Crystal  System  Method  Remark  XPS chemical shift ΔE_b of the In 3d level relative to its mean in the defect-free film [eV]
amorphous InGaO_x (In/Ga = 3/1)  In atom (with a share of the trapped electrons; neighbours O at 2.08, 2.18 and 2.24 Å; nearest metal In at 2.97 Å; 1.56 Å from the defect) at an O vacancy (charge 0; the missing O was bonded to 3 In; nearest metals In at 1.6 Å, In at 2.2 Å, In at 2.6 Å, In at 2.8 Å and Ga at 3.0 Å)  HSE06 ΔSCF on r2SCAN geometries  not checked against measurements; a learned potential made the glass  -0.09